Calculated properties

DD-PBE0 on HSE06 geometries gives interstitial Co in wurtzite gallium mononitride (charge +1, spin 1, about C3v symmetry, nucleus: Ga with 4 N at 1.94 to 1.95 Å, 4.06 Å from the atom with the most spin, mean of 3 alike) (remark: the isotropic part lacks core polarization) an A_iso(⁶⁹Ga) of 45.5 MHz and an anisotropic part (A∥ − a_iso)/2 of the ⁶⁹Ga hyperfine interaction of 2.53 MHz.